Simulation summary

ωB97M-V//ωB97X-D3(BJ) predicts that gaseous AsH2(SH) (name: (sulfanyl)arsine) has a change in the cation's energy on relaxing from the neutral's geometry of -0.55 eV. ωB97M-V//ωB97X-D3(BJ) predicts that gaseous MnI(CO)3 (name: tricarbonyliodomanganese) (remark: a ground state's spin is unsure) has a change in the cation's energy on relaxing from the neutral's geometry of -2.15 eV and a change in the anion's energy on relaxing from the neutral's geometry of -0.27 eV. ωB97M-V//ωB97X-D3(BJ) predicts that gaseous PtMe (name: methylplatinum) (remark: spin-contaminated; lacks the spin-orbit correction) has a change in the cation's energy on relaxing from the neutral's geometry of -0.03 eV. ωB97M-V//ωB97X-D3(BJ) gives gaseous YO(OH) (name: hydroxooxoyttrium) a change in the cation's energy on relaxing from the neutral's geometry of -0.61 eV and a change in the anion's energy on relaxing from the neutral's geometry of -0.06 eV. ωB97M-V//ωB97X-D3(BJ) gives gaseous VCl2 (name: vanadium dichloride) a change in the cation's energy on relaxing from the neutral's geometry of -0.29 eV and a change in the anion's energy on relaxing from the neutral's geometry of -0.20 eV. ωB97M-V//ωB97X-D3(BJ) gives gaseous FeCp(OH) (name: (cyclopentadienyl)(hydroxo)iron) (remark: a ground state's spin is unsure; spin-contaminated) a change in the cation's energy on relaxing from the neutral's geometry of -0.23 eV. ωB97M-V//ωB97X-D3(BJ) predicts that gaseous Co(tmeda) (name: (tetramethylethylenediamine)cobalt) (remark: a ground state's spin is unsure; not a one-electron transition, so may not be a spectrum's first strong band) has a change in the cation's energy on relaxing from the neutral's geometry of -0.27 eV. ωB97M-V//ωB97X-D3(BJ) predicts that gaseous CH2FCN (name: fluoroacetonitrile) has a change in the cation's energy on relaxing from the neutral's geometry of -0.26 eV. ωB97M-V//ωB97X-D3(BJ) predicts that gaseous SeBr(NH2) (name: amidobromoselenium) has a change in the cation's energy on relaxing from the neutral's geometry of -0.36 eV and a change in the anion's energy on relaxing from the neutral's geometry (the anion is in loosely held pieces) of -1.62 eV. ωB97M-V//ωB97X-D3(BJ) gives gaseous Zn(allyl) (name: (allyl)zinc) a change in the cation's energy on relaxing from the neutral's geometry of -0.09 eV and a change in the anion's energy on relaxing from the neutral's geometry of -0.10 eV. ωB97M-V//ωB97X-D3(BJ) gives gaseous W(NMe2) (name: (dimethylamido)tungsten) a change in the cation's energy on relaxing from the neutral's geometry of -0.02 eV and a change in the anion's energy on relaxing from the neutral's geometry of -0.19 eV. ωB97M-V//ωB97X-D3(BJ) predicts that gaseous AlH2Me (name: dihydrido(methyl)aluminium) has a change in the cation's energy on relaxing from the neutral's geometry of -0.93 eV. ωB97M-V//ωB97X-D3(BJ) predicts that gaseous BF(OH)2 (name: fluorodihydroxyborane) has a change in the cation's energy on relaxing from the neutral's geometry of -0.41 eV. ωB97M-V//ωB97X-D3(BJ) gives gaseous Ni(CO)2(PF3) (name: dicarbonyl(trifluorophosphine)nickel) a change in the cation's energy on relaxing from the neutral's geometry of -0.72 eV and a change in the anion's energy on relaxing from the neutral's geometry of -0.25 eV. ωB97M-V//ωB97X-D3(BJ) gives gaseous TeF2 (name: tellurium difluoride) a change in the cation's energy on relaxing from the neutral's geometry of -0.11 eV and a change in the anion's energy on relaxing from the neutral's geometry of -1.34 eV. ωB97M-V//ωB97X-D3(BJ) gives gaseous Sr(OH) (name: hydroxostrontium) a change in the cation's energy on relaxing from the neutral's geometry of -0.08 eV and a change in the anion's energy on relaxing from the neutral's geometry of -0.01 eV.